Calculated properties

rhombohedral molybdenum tetraboride (MoB₄) (R3̄m, No. 166); linear response in r²SCAN; EPC constant λ 0.31
tetragonal RbIr₂Sb₂ (I4/mmm, No. 139); linear response in PBEsol; EPC constant λ 0.40
hexagonal ZrBeB (P6₃/mmc, No. 194); linear response in r²SCAN; EPC constant λ 0.44
tetragonal YZrN₂ (I4₁/amd, No. 141); linear response in PBEsol; EPC constant λ 0.54
tetragonal CaZn₂Al₂ (I4/mmm, No. 139); linear response in PBEsol; EPC constant λ 0.30
LiPdBi (F-43m); linear response in PBEsol; EPC constant λ 0.55
tetragonal SrAuSi₃ (I4mm, No. 107); linear response in r²SCAN; EPC constant λ 0.50
tetragonal LiSnSe₂ (I4₁/amd, No. 141); linear response in r²SCAN; EPC constant λ 0.71
YMg2 (Fd-3m); linear response in PBEsol; EPC constant λ 0.50
tetragonal Ni₅GaAs (P4/mmm, No. 123); linear response in PBEsol; EPC constant λ 0.08
cubic Y₃Te₄ (Pm3̄m, No. 221); linear response in PBEsol; EPC constant λ 0.25
LiTiNbN3 (Imm2); linear response in r²SCAN; EPC constant λ 0.88
trigonal SrGaSn (P3m1, No. 156); linear response in PBEsol; EPC constant λ 0.90
antifluorite dirhodium phosphide; linear response in PBEsol; EPC constant λ 0.18
Mg2Pt (I4/mcm); linear response in PBEsol; EPC constant λ 0.19
CaLaMg2 (Fm-3m); linear response in PBEsol; EPC constant λ 0.43
cubic LiMgAgHg (F4̄3m, No. 216); linear response in PBEsol; EPC constant λ 0.44
hexagonal dihafnium sulfide (Hf₂S) (P6₃/mmc, No. 194); linear response in PBEsol; EPC constant λ 0.31
tetragonal ThSnSb (P4/nmm, No. 129); linear response in PBEsol; EPC constant λ 0.49
tetragonal LaPtGa₃ (I4mm, No. 107); linear response in PBEsol; EPC constant λ 0.50
hexagonal BaCuGe (P6̄m2, No. 187); linear response in PBEsol; EPC constant λ 0.60
hexagonal Tc₂OsC (P6̄m2, No. 187); linear response in r²SCAN; EPC constant λ 0.40
monoclinic BaNF (C2/m, No. 12); linear response in PBEsol; EPC constant λ 0.20
hexagonal ZrNb₂MoN₄ (P6̄m2, No. 187); linear response in PBEsol; EPC constant λ 0.35